Ca2La4Sn2CN (I4/mmm) was studied in DFT-LDA (remark: doubtful: the cell and its end members may not have kept one structure), where its E_mix (ref. CaLa2SnN and CaLa2SnC, both P4/mmm) equals -3.293 meV/atom.